| crystal | system | method | remark | passivation reaction energy (negative if exothermic) exchanging atoms with H2 molecules (Fermi level at mid-gap of Si) [eV] |
|---|---|---|---|---|
| Si vacancy plus 2 H atoms near the interface of Si₃N₄ on an Si(001) substrate | at a depth of 1.2 Å in the Si from interface 1 | HISS | one site in one model; includes a wider rearrangement of the stack; the carrier is trapped on other atoms nearby; not checked against measurements | -2.22 |
| Au on Si's site with added H near the interface of SiO2 on Si(001) | 3.6 Å into the Si from interface 1 | r2SCAN | one site in one model; not checked against measurements | -0.07 |